Calculated properties

- amorphous SiO$_{2}$ with 4.1 OH per 100 Å² of surface, tris(acetylacetonato)ruthenium adsorbed on a full inhibitor layer of (dimethylamino)trimethylsilane (bound by SiMe3(NMe2) + H* → SiC3H9* + C2H7N; 2.8 per nm²), 1.45 nm² cell: transition-state theory on HSE06-D3(BJ)//r2SCAN+rVV10 (remark: not checked against measurements; crowded by its periodic images; one patch of a glass that a learned potential made; the slab has a lower form; with estimated vibrations) activation energy of non-dissociative desorption at 250 °C (Arrhenius) 0.85 eV, decadic logarithm of the molecular desorption rate constant in s⁻¹ at 150 °C 9.1, decadic logarithm of the molecular desorption rate constant in s⁻¹ at 250 °C 11.1, decadic logarithm of the molecular desorption rate constant in s⁻¹ at 350 °C 12.4
- isolated neutral Kr–In diatomic system, lowest electronic state found, classical scattering by the repulsive part of the potential, by centre-of-mass energy: scalar-relativistic PBE0 (remark: not checked against measurements) momentum-transfer cross section at 100 eV 5.09 Å², momentum-transfer cross section at 300 eV 3.15 Å², momentum-transfer cross section at 1000 eV 1.76 Å², momentum-transfer cross section at 3000 eV 0.919 Å²
- the aqueous cleavage of the Si-N bond of Si(NH2)2F-NHSiH3 (a cluster model of silicon nitride) by F⁻, 6 further explicit waters, etchant at 1 mol/L, associative path: PBE0-D3(BJ)/SMD//B3LYP-D4 (remark: this method missed its lab check; probably overstates the barrier, as another protonated group would leave first; ωB97M-V's Si-N barriers are far below those from measured etch rates) overall free-energy barrier ΔG‡ (25 °C, largest climb from the reactants or any earlier minimum) 62.4 kJ mol⁻¹, log10 of the per-bond transition state theory rate in s⁻¹ at 25 °C in 1 M etchant 1.9
- rutile TiO2 with 2 Ga for Ti and 1 O vacancy in 8 formula units, lowest arrangement found, (110) film at -2% biaxial strain, space group Cm, the ideal rutile cell's axes a ≤ b, single domain at 0 K and fixed strain: r2SCAN+rVV10 with PBEsol's Born charges and ε∞ (remark: this method missed its lab check; for one orientation of the dopants; r2SCAN+rVV10 missed a lab check of how strain shifts anatase's soft mode; undoped rutile TiO2 comes out much too soft) through-thickness polarization induced by a 1 MV/cm field (polarity with the stronger response) 9.90 μC/cm2, stored energy density at an out-of-plane field of 1 MV/cm in the softer direction 4.55 J/cm³
- amorphous oxide with a metal composition of In:Ga:Zn = 1:1:4, Zn atom (bonded to 4 O; 3.08 Å from the defect) at an O vacancy holding two H (charge 0; as two H on metals; the missing O was bonded to 4 Zn; nearest metals Zn at 1.9 Å, Zn at 2.0 Å, Zn at 2.1 Å, Zn at 2.1 Å and Zn at 3.7 Å): LAK on r2SCAN geometries (remark: such values missed their lab check; a learned potential made the glass; includes a lasting rearrangement of the glass) ⁶⁷Zn quadrupolar coupling constant C_Q 14.7 MHz
- gas-phase dissociative electron attachment e⁻ + Hacac → CH3CCHC(O)CH3⁻ + OH, parent molecule: acetylacetone (enol): CCSD(T)//ωB97X-D3(BJ) (remark: not checked against measurements) thermochemical reaction threshold ΔE(0 K) 3.61 eV
- a-InGaZnO$_{4}$ functionalized with OH at 6.9 groups/nm², surface In atom (bonded to 4 O; 4.3 Å below the adsorbate-free surface's top heavy atom) beside the adsorbed product of the step O-H* + O-GaMe2* → (O)2GaMe* + CH4 (earlier: GaMe3 binds at O-H and loses Me as CH4), coverage 0.86 per nm²: HSE06 ΔSCF on r2SCAN+rVV10 geometries (remark: its lab check passed, but had no case like this; one small patch, and a learned potential made the glass; the surface is metastable, as it has a lower form; the product may have lower forms) binding energy offset of the indium 3d5/2 photoemission peak from the substrate's own peak 0.35 eV
- YTe3 [Cmcm], r2SCAN structure, axes a < c < b: HSE06 hybrid DFT (remark: without dispersion, so weakly bound layers or chains may lie too far apart) ballistic conductance per unit area across the (111) plane 0.408 ×10¹⁵ S/m²